We ran DFT (PBEsol) on a neutral Li-on-P antisite defect in Li₄BaP₂ [I4₁/amd, #141] (28-atom simulation cell) and found that its mean radial displacement of the defect's first coordination shell (positive outward) is 0.177 Å and its maximum displacement of a host atom from its unrelaxed position is 0.801 Å. When a neutral vacancy on the Si sublattice in silica [P6₃22, #182] (36-atom simulation cell) is calculated with DFT (PBE), the mean radial displacement of the defect's first coordination shell (positive outward) is -0.001 Å and the maximum displacement of a host atom from its unrelaxed position is 0.214 Å. We ran r2SCAN+rVV10 on a neutral B vacancy (site 1 of 2) in BN [P-6m2] (36-atom cell) and found that its mean radial displacement of the defect's first coordination shell (positive outward) is 0.066 Å and its maximum displacement of a host atom from its unrelaxed position is 0.066 Å. When a neutral Se vacancy in Pb2SSe [R-3m] (52-atom cell) is calculated with DFT (PBEsol), the mean radial displacement of the defect's first coordination shell (positive outward) is -0.072 Å and the maximum displacement of a host atom from its unrelaxed position is 0.097 Å. We ran DFT (PBE) on a neutral Mg vacancy in wurtzite MgTe [P63mc] (36-atom cell) and found that its mean radial displacement of the defect's first coordination shell (positive outward) is -0.060 Å and its maximum displacement of a host atom from its unrelaxed position is 0.130 Å. When a neutral Sn-on-Hf antisite defect in HfSnO₄ [Cmmm, #65] (24-atom simulation cell) is calculated with DFT (PBE), the mean radial displacement of the defect's first coordination shell (positive outward) is -0.001 Å and the maximum displacement of a host atom from its unrelaxed position is 0.012 Å. When a neutral vacancy on the O sublattice in BaHgO₂ [R3̄m, #166] (28-atom simulation cell) is calculated with DFT (PBEsol), the mean radial displacement of the defect's first coordination shell (positive outward) is -0.228 Å and the maximum displacement of a host atom from its unrelaxed position is 0.228 Å. We ran DFT (PBEsol) on a neutral vacancy on the In sublattice (site 1 of 3) in Sc₃In₃GaN₇ [Cm, #8] (42-atom simulation cell) and found that its mean radial displacement of the defect's first coordination shell (positive outward) is 0.139 Å and its maximum displacement of a host atom from its unrelaxed position is 0.181 Å.